Calculated properties

- WSSe (#164), freestanding sheet, layer count 2: PBE+D3(BJ) mean distance to the nearest neighbour 2.455 Å, height between the outermost atoms 9.582 Å, mean spacing of the layers 6.377 Å
- SiO2 (P1), As substituting for O (site 3 of 8), 1 in 16: DFT-HSE06 calculated gap between filled and empty levels 2.621 eV, net spin moment of the cell 1 μB, largest spin moment on one atom 0.419 μB